DFT results

| formula | space group | functional | remark | Sc3Pd2Ga4–Sc3Pd2Al4 mixing energy (P-6 endmembers as reference) [meV per atom] |
|---|---|---|---|---|
| monoclinic Ga2Al2Pd2Sc3 | Pm | GGA-PBEsol | doubtful: the cell and its end members may not have kept one structure | -23.89 |